[GGA-PBEsol] Mo₂Nb (P3̄m1), (101̄0) facet, thickness t = 3.9 Å: surface energy = 3.15 J/m2